First-principles data

OH-terminated α-cristobalite SiO2(101), 4.9 single SiOH/nm², reaction O-Zr(NEtMe)3* + NH3 → O-Zr(NH2)(NEtMe)2* + HNEtMe (co-reactant's ligand exchange; following O-H* + Zr(NEtMe)4 → O-Zr(NEtMe)3* + HNEtMe; the grafted Zr is bonded to one O and one OH of the surface), 1.63 nm² cell by transition-state theory on r2SCAN+rVV10 (remark: this method missed its lab check on barriers; a lower path may exist; the products lie above the transition state) → base-10 logarithm of the rate constant (s⁻¹) at 300 °C, with the adsorbed state as the initial state 7.4, base-10 logarithm of the rate constant (s⁻¹) at 400 °C, with the adsorbed state as the initial state 8.2
AlN(10-10), with one OH on each top Al and one H on each top N, after replacing 1.1 OH per nm² by F, reaction OH(surface) + 1/2 F2(g) → F(surface) + 1/2 O2(g) + 1/2 H2(g), 0.93 nm² cell by HSE06//r2SCAN+rVV10 (remark: not checked against measurements; the starting surface has a lower form) → ΔEr averaged over coverage from 0 to this value -0.75 eV
NiSi (space group Pnma), cleavage on the (001) plane, MnP-type structure, axes b < a < c by r²SCAN (remark: this method missed its lab check; leaves out plastic flow and lattice trapping) → minimum Griffith mode-I fracture toughness over crack-front directions 0.91 MPa m^0.5, Griffith K_Ic for the toughest crack-front direction 1.03 MPa m^0.5
the reaction AlHF* → AlF* + H* on Rh(111) by harmonic transition-state theory on optB88-vdW//rev-vdW-DF2 (remark: the same calculation in rev-vdW-DF2 missed its lab check on barriers; a bond is so stretched that an adsorbate may be little more than its pieces) → log10(k1/s⁻¹), forward step, T = 200 °C 13.0, log10(k1/s⁻¹), forward step, T = 300 °C 13.1, log10(k1/s⁻¹), forward step, T = 400 °C 13.1
Si(111), with one H on each top Si atom, ordered monolayer of the alkene C8H8 (Si-H* + R-CH=CH2 → Si-CH2CH2R*, R = phenyl), 5.21 molecules per nm², 2 per cell by rev-vdW-DF2 (remark: not checked against measurements) → average reaction energy per adsorbate (uncoated surface and gas as reference, negative = favourable) -1.40 eV, ΔE_rxn per unit area (vs uncoated surface + gas, negative if exothermic) -7.3 eV/nm²
interstitial H impurity in the subsurface of Ir(211) (stepped), 1.4 H atoms/nm², most stable site 2.15 to 4.3 Å deep by r2SCAN+rVV10 on rescaled rev-vdW-DF2 geometries (remark: the same calculation in rev-vdW-DF2 missed its lab check on pure metals) → absorption energy of H relative to ½ H2(g) (negative = exothermic) 1.02 eV, E − E(H on surface) 1.91 eV
bare Co(0001) slab, tricarbonyl(trimethylenemethane)ruthenium adsorbed on a full inhibitor layer of aniline (bound by aniline → C6H6N* + ½ H2; 2.0 per nm²), 1.47 nm² cell by transition-state theory on optB88-vdW//r2SCAN+rVV10 (remark: not checked against measurements; it binds more strongly between the inhibitors; rates may be too high at low temperature; the inhibitors move aside, over an unknown barrier; with estimated vibrations) → log10 of the rate coefficient for molecular desorption in s⁻¹ at 150 °C 12.5
gas-phase ion-pair formation e⁻ + Sn(acac)2 → Sn(acac)⁺ + acac⁻ + e⁻, acac: acetylacetonato by r2SCAN-D4//ωB97X-D3(BJ) (remark: not checked against measurements) → minimum energy thermochemically required for the reaction at 0 K 6.51 eV
LaGeI (space group P-3m1, No. 164), r2SCAN structure by GGA-PBEsol (remark: without dispersion, so weakly bound layers or chains may lie too far apart) → Sharvin conductance per unit area through the (0001) plane 0.0292 ×10¹⁵ S/m², Sharvin conductance per unit area through the (10-10) plane 0.246 ×10¹⁵ S/m², Sharvin conductance per unit area through the (11-20) plane 0.257 ×10¹⁵ S/m², Sharvin conductance per unit area through the (10-11) plane 0.235 ×10¹⁵ S/m²
exchange reaction H4SiO4 + [MoO3(OH)]⁻ ⇌ H2O + [MoO3(H3SiO4)]⁻ in aq. solution, ligand, in any protonation state: silicate by LC-ωPBE-D3(BJ)/SMD//B3LYP-D4 with no outer waters (remark: not checked against measurements, and ωB97M-V/SMD's mean absolute error on binding constants is 8.1 log units) → logarithmic equilibrium constant log K at 25 °C 1.4
non-crystalline Al2O3 carrying 7.2 OH per nm² of surface, O atom (bonded to 2 H, and to Al of the surface; donating an H bond to O) of intact adsorbed H2O, coverage 0.90 per nm² by r2SCAN on r2SCAN+rVV10 geometries (remark: one small patch, and a learned potential made the glass; the surface is metastable, as it has a lower form) → ground-state q_Bader(O) -1.36 e, O Bader charge (core-hole state, incl. hole charge) -1.01 e, adsorbate Bader electron gain in the core-hole state (overstates charge transfer) 0.19
amorphous InGaZnO4 with 6.9 OH per nm², Si atom (in H3OSi; bonded to 2 H and O, and to O of the surface) of the adsorbed product of the step O-SiH3* + H2O → O-SiH2(OH)* + H2 (earlier: SiH3(NiPr2) binds at O-H and loses NiPr2 as HNiPr2), coverage 0.86 per nm² by HSE06 ΔSCF on r2SCAN+rVV10 geometries (remark: its lab check passed, but had no case like this; one small patch, and a learned potential made the glass; the surface is metastable, as it has a lower form; the product may have lower forms) → Si 2p3/2 core-electron binding energy (CEBE) from the adsorbate-free substrate's vacuum level on a scale anchored to one measured line 106.31 eV
O vacancy with two H inside, in amorphous InZnO (cation ratio In:Zn = 2:1) by HISS (remark: a learned potential made the glass; not checked against measurements) → standard deviation over sites of the Fermi level at which charge states +2 and 0 have equal formation energy 0.15 eV, std. dev. of ε(+2/0) across sites, each charge state taken after any hop to lower energy 0.19 eV
gaseous TiMeF3, name: trifluoro(methyl)titanium by ωB97M-V without VV10//ωB97X-D3(BJ) (remark: not checked against measurements) → static electronic polarizability (αxx + αyy + αzz)/3 7.15 Å3
4H-SiC, lithium-for-silicon substitution (LiSi), 4H polytype, quasi-cubic (k) Si site, neutral, 3 unpaired electrons, 1e20 defects/cm³, averaged over directions by HSE06 (partly with r2SCAN force constants) + T-matrix and Boltzmann transport (remark: the same calculation in r2SCAN missed its lab check; leaves out scattering by the defect's spin or reorientation; the change in the bonds probably reaches beyond the atoms calculated; from a small supercell, whose images affect the defect strongly) → lattice thermal conductivity κL at 200 K 308 W/m-K, lattice thermal conductivity κL at 400 K 144 W/m-K, lattice thermal conductivity κL at 600 K 99.6 W/m-K
β-Si3N4 (space group P6_3/m, No. 176), silicon self-interstitial (Si(i)), net spin 0 μB at charge +2 and 1 μB at charge +1 by HISS (remark: such values missed their lab check) → PL band width W(0 K) for electron capture by the +2 state 0.48 eV, emission linewidth at 0 K for hole capture by the +1 charge state 0.43 eV
polar orthorhombic (Pca21) HfO2 with Ni on 9.38% of the cation sites and compensating vacancies on 4.69% of the O sites, stress-free, one quasi-random Hf29Ni3O61 cell by HSE (remark: not checked against measurements) → a lattice parameter 5.210 Å, lattice parameter b 5.032 Å, c lattice parameter 5.065 Å
substitutional Cl at the O site in a-InGaZnO with In:Ga:Zn = 5:1:3, at an O site originally bonded to Zn at 1.99 Å, In at 2.05 Å, In at 2.09 Å by DD-PBE0 (remark: a learned potential made the glass; not checked against measurements; one site in one model) → reaction energy Er for occupying the vacant O site from ½Cl2 (charge state going from 0 to +1, electron chemical potential at the CBM, negative if downhill) -1.49 eV, reaction energy Er for occupying the vacant O site from ½Cl2 (charge state going from +2 to +1, electron chemical potential at the CBM, negative if downhill) -2.17 eV
C2H5* decomposition to CH3* + CH2* on an Si-terminated MnP-type RhSi(011) slab with axes labelled so that b < a < c by rev-vdW-DF2 (remark: this method missed its lab check) → intrinsic activation energy of the surface step, from the adsorbed reactant 2.22 eV
amorphous In-Ga-Zn oxide (In:Ga:Zn = 2:1:2), O atom (bonded to 3 In; 3.03 Å from the defect) at an O vacancy (charge +2; the missing O was bonded to 2 In and 1 Zn; nearest metals In at 2.1 Å, In at 2.4 Å, Zn at 2.7 Å, Ga at 3.1 Å and Zn at 3.4 Å) by r²SCAN (remark: such values missed their lab check; a learned potential made the glass) → ¹⁷O quadrupolar coupling constant C_Q 5.15 MHz, electric field gradient asymmetry parameter 0.34
the aqueous cleavage of the Ge-Si bond of Ge(SiH3)(OH)2-SiH3 (a cluster model of SiGe) by HO2⁻ (keeping its O-O bond), 3 further explicit waters, etchant at 1 mol/L, associative path by ωB97M-V/SMD//B3LYP-D4 (remark: this method missed its lab check; ωB97M-V's barriers for Ge and SiGe are far above those from measured etch rates) → gas-phase electronic contribution to the activation free energy at 25 °C -25.2 kJ mol⁻¹, solvation contribution to the Gibbs free energy of activation (implicit solvent, 25 °C) 71.6 kJ mol⁻¹, ZPE correction to the activation free energy at 25 °C -8.2 kJ mol⁻¹, thermal enthalpy component of the free energy barrier at 25 °C 2.0 kJ mol⁻¹, entropic barrier −TΔS‡ at 25 °C 48.4 kJ mol⁻¹
bare W(110) slab, reaction Mo(CO)6 → Mo(CO)5* + CO* at a full inhibitor layer of bis(dimethylamino)dimethylsilane (bound by SiMe2(NMe2)2 → SiC4H12N* + C2H6N*; 1.3 per nm²), less one molecule per cell,, 1.48 nm² cell by optB88-vdW//r2SCAN+rVV10 (remark: not checked against measurements; an unconfirmed saddle) → transition-state energy relative to the separated reactants -4.26 eV, Ea from the adsorbed state 0.05 eV, ΔETS, inhibited minus uninhibited surface, each at its best site 0.24 eV
gaseous MoO2(NH2)2, name: diamidodioxomolybdenum by ωB97X-D3(BJ) → ZPE correction 1.565 eV
one bismuth atom on an unsupported 1H-phase MoS2 monolayer with one sulfur vacancy on the upper side by RPBE on r2SCAN+rVV10 geometries (remark: not checked against measurements) → Eb(top→bottom) through the sheet, referenced to the landing site 8.25 eV, out-of-plane diffusion barrier across the sheet from the bottom side, from the landing site 6.11 eV
single-layer WS2 stacked on polar single-layer Ga2S3 with the α-In2Se3 structure, 2×2 on √3×√3 cells, rotated by 30°, the polar layer strained to fit, the polar layer's dipole towards WS2, which lies on its fourfold side by optB86b-vdW (remark: not checked against measurements) → E_VBM(WS2) − E_VBM(polar layer) -0.210 eV, WS2 VB edge position relative to E_vac below the polar layer -7.216 eV, conduction band discontinuity, Ec(WS2) − Ec(polar layer) 0.030 eV, WS2 CBM referenced to the vacuum level on the polar-layer side -5.321 eV
a-GaZnO (Ga:Zn = 2:1), Zn atom (neighbours O at 1.89, 1.95, 1.97 and 2.01 Å; nearest metal Zn at 3.01 Å; 4.72 Å from the defect) at an O vacancy holding one H (charge 0; as H on metal; the missing O was bonded to 3 Ga; nearest metals Ga at 1.7 Å, Ga at 1.9 Å, Ga at 2.2 Å, Zn at 3.1 Å and Ga at 3.1 Å) by LAK on r2SCAN geometries (remark: not checked against measurements; a learned potential made the glass; the isotropic part lacks core polarization; this form is never the stable one in HSE06) → a_iso(⁶⁷Zn) 11.7 MHz, principal ⁶⁷Zn HFCC (smallest in magnitude) 10.7 MHz, principal ⁶⁷Zn HFCC (middle in magnitude) 10.7 MHz, zinc-67 principal hyperfine parameter A of largest magnitude 13.7 MHz
t-HfO2 (100) slab in vacuum (P42/nmc, 8 cation layers), indexed on a 3.6 × 3.6 × 5.2 Å cell, with 1 × (O added as a peroxide) on each face per 37 Å² cell by r2SCAN+rVV10 (remark: not checked against measurements; it may have no barrier to the lower form; only metastable) → out-of-plane distance between metal-ion layers 1 and 2, numbered from each free surface and averaged over the two 1.446 Å, out-of-plane distance between metal-ion layers 2 and 3, numbered from each free surface and averaged over the two 1.976 Å, out-of-plane distance between metal-ion layers 3 and 4, numbered from each free surface and averaged over the two 1.722 Å, out-of-plane distance between metal-ion layers 4 and 5, numbered from each free surface and averaged over the two 1.831 Å
amorphous In-Ga-Zn oxide (In:Ga:Zn = 1:2:1), O atom (bonded to 3 Ga; 2.72 Å from the defect) at interstitial H (charge -1; as H on metal; nearest metals Ga at 1.6 Å, Ga at 2.4 Å, Ga at 2.7 Å, Ga at 2.8 Å and Zn at 3.4 Å) by LAK on r2SCAN geometries (remark: such values missed their lab check; a learned potential made the glass; usually not the lowest form at this charge) → ¹⁷O quadrupolar coupling constant C_Q 4.75 MHz
HfF4(100) facet, top Hf atom (originally bonded to 6 F) carrying 1 Me2amd (the surface has 1 F fewer; Me2amd = N,N'-dimethylacetamidinate), 1.52 nm² cell by r2SCAN+rVV10 → Bader net atomic charge (NAC) of Hf 2.83 e, combined Bader charge of the ligands -0.43 e, outward displacement of the Hf atom 0.10 Å, minimum Hf-surface bond length 2.06 Å, no. of Hf-surface bonds left 5
Ga–P bond cleavage in Ga(OH)2(H2O)-PH2 (a cluster model of GaP) by OH⁻ in aqueous solution, 4 further explicit waters, etchant at 1 mol/L, hydrolysis by r2SCAN-D4/SMD//B3LYP-D4 (remark: this method missed its lab check; in ωB97M-V/SMD it lies below a neighboring minimum, so is no barrier from that side; includes the metal's uptake of water; the metal may hold too few waters) → free energy of the hydrogen-transfer transition state TS2 with respect to the isolated reactants at 25 °C 3.1 kJ mol⁻¹
amorphous In-Ga-Zn oxide (In:Ga:Zn = 1:3:2), In atom (neighbours O at 2.11, 2.15, 2.15, 2.19 and 2.25 Å; H at 2.17 Å; nearest metal Ga at 2.99 Å; 2.17 Å from the defect) at interstitial H (charge 0; as H on metal; nearest metals Zn at 1.9 Å, In at 2.2 Å, Ga at 2.2 Å, Ga at 3.1 Å and Ga at 3.3 Å) by HSE06 on r2SCAN geometries (remark: a learned potential made the glass; the structure isn't a minimum in HSE06; this form is never the stable one in HSE06) → s-projected atomic spin population (PAW sphere) -0.009 electrons, p-electron spin moment of the atom within its PAW sphere -0.006 electrons, d contribution to the atomic spin moment inside the PAW sphere 0.005 electrons
TlCu2S2 (space group I4/mmm, No. 139), r2SCAN structure by r²SCAN → a-axis ρ₀λ figure of merit in the constant-mean-free-path approximation 16.2 ×10⁻¹⁶ Ω m², ρλ along the c axis at constant λ 55.0 ×10⁻¹⁶ Ω m², product of bulk resistivity and electron mean free path ρ0λ (constant λ, conductivity averaged over directions) 21.2 ×10⁻¹⁶ Ω m²